Calculated properties

## SiS2 [P21/c], In substituting for Si, 25% In
r²SCAN results
cell spin magnetic moment: 1 μB
maximum local spin moment: 0.339 μB

## La2MoO6 [P21/c], V substituting for Mo, 1 in 4
r2SCAN+rVV10 results
cell spin magnetic moment: 1 μB
maximum local spin moment: 0.282 μB

## RaSrBr4 [R-3m], neutral Ra interstitial, 24-atom cell
GGA-PBEsol results
remark: doubtful: the moment doesn't fit the electron count, so bands are partly filled on this k-mesh
cell spin magnetic moment: 1.752 μB
maximum local spin moment: 0.235 μB

## RbBe4As3 [P4/mmm, #123], neutral vacancy on the As sublattice (V_As) (8-fold site), supercell of 64 atoms
TASK results
cell spin magnetic moment: 1.007 μB
maximum local spin moment: 0.037 μB

## Ba3CaFe2O9 [P-3m1, #164], neutral Ca on the Ba site (Ca_Ba) (site 1 of 2), supercell of 30 atoms
r2SCAN-L results
cell spin magnetic moment: 0.000 μB
maximum local spin moment: 2.243 μB

## Rb3KZn2Ge2 [Pm], neutral Ge vacancy (site 2 of 2), 32-atom cell
DFT-LDA results
cell spin magnetic moment: 0.000 μB
maximum local spin moment: 0.000 μB

## ZnV2O4 [R3m, #160], neutral vacancy on the O sublattice (v_O) (site 2 of 4), supercell of 28 atoms
GAM results
cell spin magnetic moment: 16 μB
maximum local spin moment: 2.045 μB

## CaAl2O4 [P2_1/m, #11], Hf substituting for Al (Hf_Al) (site 2 of 2), substitution level 1/8
GGA-PBEsol results
cell spin magnetic moment: 1 μB
maximum local spin moment: 0.106 μB

## corundum-type In2S3, Ru substituting for In (Ru_In), substitution level 1/12
r²SCAN results
cell spin magnetic moment: 1.001 μB
maximum local spin moment: 0.711 μB

## Ba2MnS3 [Pnma, #62], neutral interstitial H atom (H_i), supercell of 48 atoms
r2SCAN+rVV10 results
remark: not the ground state
cell spin magnetic moment: 39 μB
maximum local spin moment: 4.275 μB

## TlCuHfSe3 [Cmcm, #63], Cd substituting for Tl (Cd_Tl), 25% Cd substitution
MGGAC results
cell spin magnetic moment: 0.996 μB
maximum local spin moment: 0.251 μB

## BaSrNCl [R3m, #160], neutral vacancy on the Sr sublattice (V_Sr), supercell of 28 atoms
r²SCAN results
cell spin magnetic moment: 2 μB
maximum local spin moment: 0.613 μB